DFT results

crystal, space group, theory, shear modulus [GPa], elastic modulus [GPa], Poisson's ratio (μ), ρ [g/cc], K [GPa], universal anisotropy index A^U
WCr3, "Fm-3m, No. 225", r²SCAN, 131, 315, 0.20, 10.5, 174, 0.21